We ran DFT (LDA) on tetragonal LiAsO2 (P4/nmm) (remark: doubtful: it includes the strain energy of another functional's geometry) and found that its energy of formation is -1.57 eV per atom. When tetragonal BaScTi2O6 (P4/mmm) is calculated with MACE-MPA-0 (machine-learned potential), the energy of formation is -3.05 eV per atom.